tetragonal ScPb₂TaO₆ (space group I4/m, tetragonal), at 6 GPa by optB88-vdW (remark: doubtful: it includes the strain energy of another functional's geometry) → H − H(Fm-3m) -23.13 meV per atom